Calculated properties

Task: estimate the harmonic transition-state theory on optB88-vdW//rev-vdW-DF2 result for the reaction O2* → 2 O* on Ir(111) precovered with 1.9 CH2CHCH2 per nm² (1.03 nm² cell) (remark: the same calculation in rev-vdW-DF2 missed its lab check on clean surfaces' barriers; any barrier to entering the layer is left out).
Answer: log10 of the reaction probability per collision from the gas (300 °C, if the layer doesn't block it) 0.0

Q: What does harmonic transition-state theory on RPBE//rev-vdW-DF2 give for the reaction Rh(acac)(cod)* → Rh(cyclo[CH2CH2CHCHCH2CHCHCH])(acac)* + H* on Rh(111) precovered with 1.3 acac per nm² (1.57 nm² cell, acac: acetylacetonate, cod: 1,5-cyclooctadiene) (remark: any barrier to entering the layer is left out; may be too fast, as any rise to the separated fragments isn't counted)?
A: The log10 of the reaction probability per collision from the gas (300 °C, if the layer doesn't block it) is -29.1.

Task: estimate the harmonic transition-state theory on RPBE//rev-vdW-DF2 result for *AlH2Cl → *AlHCl + *H on the Al/Ir-terminated IrAl(110) facet.
Answer: log10 of the reaction probability per collision from the gas (300 °C) 0.0

Task: estimate the harmonic transition-state theory on rev-vdW-DF2 result for the reaction Ru(PhEt)(chd)* → Ru(cyclo[CH2CHCHCHCHCH])(PhEt)* + H* on Ru(0001) precovered with 5.0 H per nm² (1.59 nm² cell, PhEt: ethylbenzene, chd: 1,3-cyclohexadiene) (remark: this method missed its lab check on clean surfaces' barriers; the search may have missed a lower arrangement of the layer; any barrier to entering the layer is left out; may be too fast, as any rise to the separated fragments isn't counted).
Answer: log10 of the reaction probability per collision from the gas (300 °C, if the layer doesn't block it) 0.0